Crystal, Symmetry, System, Method, Remark, Result, measured
AgCuCeK₂S₄, "Cm, No. 8", -, PET-OMat-S (machine-learned potential), -, shear modulus (Hill average) 14.82 GPa; Young's modulus (Hill average) 38.40 GPa; highest zone-centre vibration of the computed cell 279.0 cm⁻¹; energy of mixing from K2CeCu2S4 and K2CeAg2S4 in the C2/m structure 9.342 meV/atom; Poisson's ratio (Hill average) 0.296; longitudinal speed of sound in a polycrystal 3.603 km/s, -
Zn₂Cd₃S₂Se₃, "R3m, No. 160", -, r²SCAN, -, mean electron effective mass 0.13 electron masses, -
Cu₂AgLiBa₂As₄, "P-4m2, No. 115", -, r²SCAN, -, density of states within about 0.4 eV of the Fermi level 0.367 states/eV per atom; energy of mixing from BaAgCuAs2 and BaLiCuAs2 in the P4/nmm structure -12.86 meV/atom, -
D022 NbAl3, I4/mmm, "neutral Nb-on-Al antisite (site 2 of 2), 36-atom cell, Nb-rich", optB86b-vdW, doubtful: it includes the strain energy of another functional's geometry, formation energy 1.52 eV, -
AlCo₂Si₂, "P-3m1, No. 164", "copper at the aluminum position, sublattice concentration 1/6", v2-sregTM, -, density of states within about 0.4 eV of the Fermi level 0.391 states/eV per atom, -
β-Be₃N₂, -, -, BLYP, doubtful: it includes the strain energy of another functional's geometry, formation energy -1.19 eV per atom, "formation enthalpy = -136.5 kcal/mol (β, hexagonal, 298 K)"
Si₁₁C, "Pmm2, No. 25", -, r2SCAN+SOC, -, computed gap between filled and empty levels 0.000 eV, -
Pb₄S₃Se, "Pmmn, No. 59", "(1 0 0)-oriented surface, 4.2 Å thick", HSE06, -, computed smallest direct gap 2.340 eV, -
Nb₆C₃N, "R3, No. 146", "boron at the carbon position (site 1 of 3), sublattice concentration 1/12", MS-B86bl, -, density of states within about 0.4 eV of the Fermi level 0.436 states/eV per atom, -
CrS₂, "R3m, No. 160", "2D slab, 3-layer stack", r2SCAN+D3(BJ), -, cleavage energy 0.45 J/m², -
Nb3Al2C, P4132, "Re substituting for Nb, 1 in 12", PBEsol, -, substitution energy 0.97 eV, -
Fe2SnBiO6, R3, -, r²SCAN, "not the ground state; doubtful: the run may have ended in a false, metastable or unconverged electronic or spin state", density of states within about 0.4 eV of the Fermi level 0.381 states/eV per atom, -
SrZrO3, Pnma, "In substituting for Sr, 1 in 8", HSE06, -, computed widest gap near the Fermi level 2.495 eV; computed gap between filled and empty levels 1.517 eV; net spin moment of the cell 1 μB; largest spin moment on one atom 0.235 μB, -
In₃Au₃Ni₄, "P2/m, No. 10", -, r²SCAN, -, volume 16.6 Å³ per atom, -
Mo₂Hf₂C₃, "P-1, No. 2", "neutral carbon vacancy (next to 3 Hf and 3 Mo), 35-site supercell, all Δμ = 0 relative to the elemental phases", PBEsol, -, formation energy 1.84 eV, -
MgHoSn, I4/mmm, -, HSE06, -, computed band gap 0.00 eV, -
Ni₂Ca, "P6₃/mmc, No. 194", "neutral carbon in an interstitial position, 36-site supercell", PBEsol, "doubtful: the average over energy may be far from the value at the Fermi level itself, and can even change the other way", density of states within about 0.4 eV of the Fermi level 0.861 states/eV per atom, -
CdGeTeO₆, "P312, No. 149", -, r²SCAN, -, hole mass (harmonic mean over directions) 1.188 m_e, -
SrMg2Ag4, I4/mmm, "(100) surface, 14.3 Å film", HSE06, -, density of states within about 0.2 eV of the Fermi level 0.381 states/eV per atom, -
Bi₂Ge₃O₉, "P6₃/m, No. 176", "boron at the germanium position, sublattice concentration 1/6", r²SCAN, -, substitution energy 0.23 eV, -
LaCrP2O8, P-3, "neutral Cr-on-P antisite, 36-atom cell", PBEsol, doubtful, computed widest gap near the Fermi level 0.857 eV, -
Au₂Ca₅, "P-1, No. 2", "hafnium at the calcium position (3-fold site), sublattice concentration 1/20", r2SCAN+SOC, -, density of states within about 0.4 eV of the Fermi level 0.800 states/eV per atom, -
Cu₄NiCo, "R-3m, No. 166", "(11-20)-oriented surface, 3.8 Å thick", r²SCAN, -, net magnetic moment 0.44 μB per atom, -
YLaSr₂O₈, "Cm, No. 8", -, PBEsol, -, density of states within about 0.4 eV of the Fermi level 0.814 states/eV per atom; shear modulus (Hill average) 25.01 GPa; Young's modulus (Hill average) 67.63 GPa; highest zone-centre vibration of the computed cell 1038 cm⁻¹; energy of mixing from SrLaO4 and SrYO4 in the C2/m structure 5.124 meV/atom; Poisson's ratio (Hill average) 0.352, -
NbFrF₆, "R-3, No. 148", -, PET-MAD-S 1.6 (machine-learned potential), -, shear modulus (Hill average) 8.09 GPa; Young's modulus (Hill average) 20.84 GPa; elastic constant C11 32.48 GPa; elastic constant C12 15.42 GPa; elastic constant C13 7.14 GPa; elastic constant C33 26.08 GPa, -
Zn₂Na₂RbCsS₄, "C2, No. 5", -, SOGGA, -, hole mass (harmonic mean over directions) 0.773 m_e; energy of mixing from CsNaZnS2 and RbNaZnS2 in the C2/c structure 2.074 meV/atom, -
Bi₂Sr₂O₅, "Pnma, No. 62", -, r²SCAN, -, formation energy -2.16 eV per atom, -
Co3Zn, P-6m2, "(11-20) surface, 7.5 Å film", r2SCAN+rVV10, doubtful: it includes the strain energy of another functional's geometry, surface energy 2.32 J/m², -
Al₄ZnAg₃Ba₂, "P-4m2, No. 115", "neutral zinc vacancy, 40-site supercell", rev-vdW-DF2, -, density of states within about 0.4 eV of the Fermi level 0.626 states/eV per atom, -
SnTiS₃Se, -, 2D slab, HSE06, doubtful, ionization potential 6.52 eV, -
VTi₄C₂N₃, "R3m, No. 160", "lead at the titanium position (site 1 of 4), sublattice concentration 1/16", SevenNet-0 (machine-learned potential), -, substitution energy 6.78 eV, -
AlCu₂Sc₃, "P4/mmm, No. 123", "neutral antisite aluminum on the scandium sublattice (8-fold site), 24-site supercell, all Δμ = 0 relative to the elemental phases", PBEsol, -, formation energy 0.06 eV, -